Simulation summary

formula, symmetry, functional, result
ScPd2Cu3, "C2/c, #15", r2SCAN, spectral extent of optical hyperbolicity 0.00 eV; average interband ε₂ between 800 and 2500 nm 39
LaTeO4Cl, "C2/m, #12", r2SCAN, theoretical minimum direct band gap 2.78 eV; theoretical band-gap energy (incl. SOC) 2.78 eV
La8PtAu2, "C2/m, #12", r2SCAN, shear modulus 15.3 GPa; elastic modulus (E) 40.8 GPa; Poisson ratio (ν) 0.34; ρ_calc 8.32 g/cm³; bulk modulus 41.2 GPa; universal elastic anisotropy (AU) 0.83
C10H12Br4CoN2, "P-1, #2", r2SCAN+rVV10, magnetisation μ0M 0.091 T